DFT results

Compound; System; Theory; Remark; Gain in integrated IR intensity per cell, taken as that of one line of matching height [km/mol]
(2×1) reconstruction of clean Si(001); gain peak (mostly the Si-H stretch of SiH bonded to three Si) in the infrared difference spectrum (after less before, reacting groups only, field normal to the surface, 20 cm-1 line width) of the step SiH2Cl2(g) → SiHCl2* + H* (at the two atoms of one dimer (bare Si and bare Si)), 2.4 nm² cell; r2SCAN+rVV10; "not checked against measurements; this method's intensities are noisy on Si and Ge, and weak ones by twofold or more; the product may have lower forms"; 7.5